BiCl3 (R32); r2SCAN+D4; formation energy from the elements: -1.19 eV per atom; vs lab value: BiCl3 (phase not stated): formation enthalpy = -379.1 kJ/mol (298 K)
trigonal In3SBr7 (P3m1); r2SCAN+rVV10; ρ: 4.86 g cm⁻³; formation energy ΔEcp relative to the most competing phases: 12 meV/atom; E_coh: 2.90 eV per atom
rhombohedral GaZrS3 (R3m); r2SCAN+rVV10; r2SCAN BTE mean free path Λ50 at 50% thermal conductivity accumulation at 300 K: 67.3 nm; average lattice thermal conductivity κL at 300 K without isotope scattering (Boltzmann transport equation, r2SCAN): 12.96 W/(m·K); τ_4ph⁻¹/τ_tot⁻¹ for heat-carrying modes (r2SCAN-BTE, T = 300 K): 8 %
hexagonal ThAl2 (P6/mmm); DFT (r2SCAN); r2SCAN electron-phonon resistivity at 300 K in the lowest-resistivity direction: 16.71 uOhm cm; resistivity anisotropy ρ_max/ρ_min (r2SCAN): 1.49; phonon-limited resistivity at 77 K from the Ziman formula (r2SCAN): 2.77 uOhm cm; relative temperature coefficient of the electron-phonon resistivity, d(ln ρ)/dT, at 300 K: 0.38 % per K; τ_Drude (300 K, r2SCAN): 57.6 fs; r2SCAN plasma frequency: 2.13 eV